{"formula": "Sr23PtNb4O32", "sg": "Amm2", "xc": "DFT-r2SCAN", "magnetic moment [μB/atom]": 0.0}
{"formula": "Ti3V2Ge3", "sg": "P63/mcm", "xc": "DFT-r2SCAN", "magnetic moment [μB/atom]": 0.0}
{"formula": "Mo6Fe7 μ phase", "xc": "DFT-r2SCAN", "magnetic moment [μB/atom]": 0.0}
{"formula": "LaYBi", "sg": "I4/mmm", "xc": "DFT-r2SCAN", "magnetic moment [μB/atom]": 0.6}